Calculated properties

Q: What does r²SCAN give for Ac$_{2}$InNaS$_{5}$ [Cmc2$_{1}$, No. 36]?
A: The n(In 5s) per atom summed over filled states is 0.9, the In 5s-band center vs. VBM (occupied states) is -6.31 eV, the n(In 5p) per atom summed over filled states is 1.6, the n(Ac 6d) per atom summed over filled states is 1.7, the n(Ac 5f) per atom summed over filled states is 0.5 and the Ac 5f-band center vs. VBM (occupied states) is -2.66 eV.

Q: What does r²SCAN give for Ba2Ag3Zn4In [P-4m2]?
A: The n(In 5s) per atom summed over filled states is 1.6, the band center ε_5s − E$_{F}$ of occupied In states is -5.37 eV, the n(In 5p) per atom summed over filled states is 3.2 and the band center ε_5p − E$_{F}$ of occupied In states is -2.20 eV.

Task: estimate the r²SCAN result for InTi3N2 [P63/mmc].
Answer: n(In 5s) per atom summed over filled states 1.1, band center ε_5s − E$_{F}$ of occupied In states -6.06 eV, n(In 5p) per atom summed over filled states 2.3, band center ε_5p − E$_{F}$ of occupied In states -3.40 eV, n(Ti 3d) per atom summed over filled states 2.7 and band center ε_3d − E$_{F}$ of occupied Ti states -2.98 eV

Q: What does r²SCAN give for AsCuZr$_{4}$ [P4/mcc, No. 124]?
A: The n(Zr 4d) per atom summed over filled states is 3.1, the band center ε_4d − E$_{F}$ of occupied Zr states is -1.53 eV, the n(Cu 3d) per atom summed over filled states is 9.6, the band center ε_3d − E$_{F}$ of occupied Cu states is -3.48 eV, the n(As 4s) per atom summed over filled states is 1.5 and the band center ε_4s − E$_{F}$ of occupied As states is -11.98 eV.

Q: What does r²SCAN give for NbTa$_{4}$V [C2/m, No. 12]?
A: The n(Ta 5d) per atom summed over filled states is 4.0, the band center ε_5d − E$_{F}$ of occupied Ta states is -1.79 eV, the n(Nb 4d) per atom summed over filled states is 4.4, the band center ε_4d − E$_{F}$ of occupied Nb states is -1.73 eV, the n(V 3d) per atom summed over filled states is 3.8 and the band center ε_3d − E$_{F}$ of occupied V states is -1.40 eV.

Task: estimate the r²SCAN result for Ag$_{7}$Ga$_{2}$MgSn$_{2}$ [Cmmm, No. 65].
Answer: n(Ag 4d) per atom summed over filled states 9.8, band center ε_4d − E$_{F}$ of occupied Ag states -5.01 eV, n(Ga 4s) per atom summed over filled states 1.4, band center ε_4s − E$_{F}$ of occupied Ga states -5.96 eV, n(Ga 4p) per atom summed over filled states 2.3 and band center ε_4p − E$_{F}$ of occupied Ga states -3.54 eV

Task: estimate the r²SCAN result for F$_{6}$PdRbRh [Imma, No. 74].
Answer: n(F 2p) per atom summed over filled states 5.6 and F 2p-band center vs. VBM (occupied states) -4.56 eV

Task: estimate the r²SCAN result for RuTa$_{3}$ [Immm, No. 71].
Answer: n(Ta 5d) per atom summed over filled states 4.0, band center ε_5d − E$_{F}$ of occupied Ta states -2.51 eV, n(Ru 4d) per atom summed over filled states 7.2 and band center ε_4d − E$_{F}$ of occupied Ru states -3.29 eV

Task: estimate the r2SCAN+U result for ZnCoSi2O6 [C2/c].
Answer: n(O 2p) per atom summed over filled states 5.2 and O 2p-band center vs. VBM (occupied states) -3.58 eV

Task: estimate the r²SCAN result for Ba$_{2}$GaGe$_{3}$Pt$_{4}$ [P$\bar{4}$m2, No. 115].
Answer: n(Ba 5p) per atom summed over filled states 6.0, band center ε_5p − E$_{F}$ of occupied Ba states -13.18 eV, n(Pt 5d) per atom summed over filled states 9.1, band center ε_5d − E$_{F}$ of occupied Pt states -3.44 eV, n(Ga 4s) per atom summed over filled states 1.4 and band center ε_4s − E$_{F}$ of occupied Ga states -6.27 eV

Q: What does r²SCAN give for CGaN$_{2}$Ti$_{4}$ [P6$_{3}$/mmc, No. 194]?
A: The n(C 2p) per atom summed over filled states is 3.4, the band center ε_2p − E$_{F}$ of occupied C states is -3.57 eV, the n(N 2p) per atom summed over filled states is 4.1 and the band center ε_2p − E$_{F}$ of occupied N states is -5.32 eV.

Q: What does r²SCAN give for CuSn$_{3}$Y$_{3}$ [C2/m, No. 12]?
A: The n(Sn 5p) per atom summed over filled states is 3.1 and the band center ε_5p − E$_{F}$ of occupied Sn states is -2.60 eV.

Q: What does r²SCAN give for AlLuPd [P$\bar{6}$2m, No. 189]?
A: The n(Lu 5d) per atom summed over filled states is 2.1, the band center ε_5d − E$_{F}$ of occupied Lu states is -2.60 eV, the n(Lu 4f) per atom summed over filled states is 14, the band center ε_4f − E$_{F}$ of occupied Lu states is -4.95 eV, the n(Pd 4d) per atom summed over filled states is 9.3 and the band center ε_4d − E$_{F}$ of occupied Pd states is -3.86 eV.

Task: estimate the r²SCAN result for La$_{2}$Mg$_{4}$NiRh [Amm2, No. 38].
Answer: n(La 5d) per atom summed over filled states 2.7, band center ε_5d − E$_{F}$ of occupied La states -1.81 eV, n(La 4f) per atom summed over filled states 0.2, band center ε_4f − E$_{F}$ of occupied La states -1.32 eV, n(Ni 3d) per atom summed over filled states 9.0 and band center ε_3d − E$_{F}$ of occupied Ni states -1.58 eV

Q: What does r2SCAN+rVV10 give for (NH4)4P2O7 [C2/c]?
A: The n(N 2p) per atom summed over filled states is 4.3, the N 2p-band center vs. VBM (occupied states) is -6.68 eV, the n(H 1s) per atom summed over filled states is 0.5, the H 1s-band center vs. VBM (occupied states) is -6.97 eV, the n(P 3p) per atom summed over filled states is 1.1 and the P 3p-band center vs. VBM (occupied states) is -4.62 eV.

Q: What does r²SCAN give for AuCu$_{5}$La$_{6}$ [Immm, No. 71]?
A: The n(La 5d) per atom summed over filled states is 2.3, the band center ε_5d − E$_{F}$ of occupied La states is -1.92 eV, the n(La 4f) per atom summed over filled states is 0.2, the band center ε_4f − E$_{F}$ of occupied La states is -1.49 eV, the n(Cu 3d) per atom summed over filled states is 9.7 and the band center ε_3d − E$_{F}$ of occupied Cu states is -3.00 eV.